* a-In–Ga–Zn–O with cation ratio In:Ga:Zn = 2:2:1, In atom (neighbours O at 2.05, 2.15, 2.26, 2.40 and 2.64 Å; H at 1.72 Å; nearest metal Ga at 3.20 Å; 1.72 Å from the defect) at interstitial H (charge -1; as H on metal; nearest metals In at 1.7 Å, Ga at 2.5 Å, Ga at 2.6 Å, Ga at 3.3 Å and Ga at 3.3 Å): HSE06 ΔSCF on r²SCAN geometries (remark: not checked against measurements; a learned potential made the glass; the structure isn't a minimum in HSE06; usually not the lowest form at this charge; without the cell's charged background, about 0.2 eV higher per unit of positive charge) In 3d XPS binding energy shift vs. the mean over In atoms in the defect-free film -0.08 eV
* Pd5Al3 (Pbam): rev-vdW-DF2 nearest-neighbour Al-Al distance 3.120 Å, minimum Al-Pd distance 2.510 Å, nearest-neighbour Pd-Pd distance 2.729 Å
* reduced-density amorphous InGaZnO4 (ρ = 5.53 g cm⁻³), O atom (bonded to 1 In, 1 Ga and 1 Zn; 3.68 Å from the defect) at interstitial H (charge -1; as a hydroxyl; nearest metals Zn at 2.4 Å, Zn at 2.6 Å, In at 2.8 Å, Zn at 3.2 Å and In at 3.3 Å): HSE06 on r²SCAN geometries (remark: such values missed their lab check; a learned potential made the glass; metals trap two of the electrons, and in HSE06 such forms are almost never as stable as charge +1; the sign means little, as η is near 1) ¹⁷O quadrupole coupling constant (C_Q) -5.08 MHz
* the reaction CH2CHC* → CHCHC* + H* on Si-terminated ZrSi2(021) (axes c < a < b): RPBE//rev-vdW-DF2 (remark: not checked against measurements) reaction energy for separately adsorbed reactants and products -0.43 eV
* MoSi2 (I4/mmm), Al on Mo's site at the stacking fault on (110), with a shift of 1/4[1-11]: r²SCAN (remark: not checked against measurements) ΔE_seg (site adjacent to the fault plane, nearest position, negative = segregation favored) -0.184 eV
* 3-atom molybdenum cluster on the bare (001) face of β-Mo2N, lowest-energy structure found, unreacted with the surface: GGA-PBEsol (remark: the same calculation in r2SCAN+rVV10 missed its lab check; rests on an intact structure that is metastable against reacting with the surface) cluster binding energy per atom vs. separated adatoms on the surface (positive = bound) 0.57 eV, detachment energy of one atom to an isolated adatom 1.11 eV, E_f/atom, referenced to the bulk metal 1.69 eV, average binding energy per atom of the supported cluster, free-atom reference (positive = bound) 5.43 eV
* polar orthorhombic (Pca21) ZrO2 with Sr on 3.12% of the cation sites and compensating vacancies on 1.56% of the O sites, (111) film at +2% biaxial strain, one quasi-random Zr31SrO63 cell, uniform polarization reversal with the polar and spacer layers swapping roles: DFT-LDA (remark: not checked against measurements) polarisation switching barrier 28.2 meV per formula unit, energy offset of the reversed-polarization state from the starting state, without dopant migration 12.9 meV per formula unit, switched charge density along c divided by two (Ps) 46.9 μC/cm2
* methylated amorphous SiO2 as a model for SiOCH, with 2.8 Si–CH3 nm⁻² and 1.4 OH nm⁻², reaction O-H* + HfCp(OMe)3 → O-Hf(OMe)3* + CpH (HfCp(OMe)3 = (cyclopentadienyl)trimethoxohafnium), 1.45 nm² surface unit cell, gas-phase pressure of 10 Pa: transition-state theory on optB88-vdW//r²SCAN+rVV10 (remark: r2SCAN+rVV10 missed its lab check on sticking probabilities; one patch of a glass that a learned potential made; the slab may have a lower form; with estimated vibrations) lg(k/s⁻¹) for the reaction starting from the adsorbed state, 250 °C 5.8
* cubic Al (aluminium) (Fm-3m), Cd substituting for Al at the (111) coherent twin boundary: r²SCAN (VASP) (remark: this method missed its lab check; no larger than its uncertainty) Δγ per 1% of sites (dilute random solution estimate) -0.4 mJ/m²
* bare Ru(0001), reaction HfCl4 → HfCl3* + Cl* at a full inhibitor layer of pyridine (bound by pyridine → pyridine*; 2.5 per nm²), less one molecule per cell,, 1.57 nm² cell, gas at 10 Pa: transition-state theory on rev-vdW-DF2//r²SCAN+rVV10 (remark: not checked against measurements; an unconfirmed saddle; the inhibitors move aside, over an unknown barrier; the product can fall back, so it assumes a further step that takes 1 s; with estimated vibrations) common logarithm of the net per-site reaction rate in s⁻¹ at 150 °C, competition from other reactions ignored 0.3, common logarithm of the net per-site reaction rate in s⁻¹ at 250 °C, competition from other reactions ignored 0.3, common logarithm of the net per-site reaction rate in s⁻¹ at 350 °C, competition from other reactions ignored 0.4
* clean tungsten (110) surface, reaction Mo(NMe2)4 → C8H23MoN4* + H* (by C-H scission; Mo(NMe2)4 = tetrakis(dimethylamido)molybdenum) at a full inhibitor layer of butanethiol (bound by BuSH → C4H9* + S* + ½ H2; 2.7 per nm²), less one molecule per cell,, A = 1.48 nm² per cell: rev-vdW-DF2//r²SCAN+rVV10 (remark: not checked against measurements) reaction energy from the separated reactants to the adsorbed products -1.16 eV
* clean molybdenum (110) surface, reaction MoO2Cl2 → MoOCl2* + O* at a full inhibitor layer of aniline (bound by aniline → C6H6N* + ½ H2; 2.6 per nm²), A = 1.54 nm² per cell: rev-vdW-DF2//r²SCAN+rVV10 (remark: not checked against measurements; the inhibitors move aside, over an unknown barrier) transition-state energy relative to the separated reactants -0.48 eV, ΔE‡ shift of the TS level by the inhibitor (inhibited − uninhibited, best site on each) 4.17 eV, reaction energy from the separated reactants to the adsorbed products -0.64 eV
* Zn and Hf co-doped wurtzite Al0.67Sc0.33N (4.17% and 4.17% of cation sites, respectively), stress-free, Al28Sc16Hf2Zn2N48 SQS supercell, one configuration: r²SCAN (remark: the same calculation in r2SCAN+rVV10 missed its lab check) thickness-mode electromechanical coupling coefficient kt² 21.6 %
* ZB Al0.67Sc0.33N containing 2.08% lanthanum (cation basis), stress-free, Al31Sc16LaN48 SQS supercell, one configuration: DFT-LDA (remark: not checked against measurements) lattice constant a 4.519 Å
* the gas-phase dissociation SiOFBr → SiFBr + O: CCSD(T)//ωB97X-D3(BJ) (remark: not checked against measurements) bond dissociation energy at 0 K 5.41 eV
* aqueous cleavage of the Si-H bond of SiH(SiH3)2-H (a cluster model of silicon) by acid hydrolysis with H3O⁺, 3 extra explicit H2O, [etchant] = 1 M, direct route, no adduct: ωB97M-V/SMD//B3LYP-D4 (remark: this method missed its lab check; the change with temperature is unreliable; probably too high, as the hydronium must stay beside the bond) Gibbs energy of activation at 80 °C taken as the largest increase from the reactants or any preceding minimum 149.4 kJ mol⁻¹, per-bond log10 TST rate (rate in s⁻¹) for 1 M etchant at T = 80 °C -9.2, Gibbs energy of activation at 160 °C taken as the largest increase from the reactants or any preceding minimum 164.4 kJ mol⁻¹, per-bond log10 TST rate (rate in s⁻¹) for 1 M etchant at T = 160 °C -6.9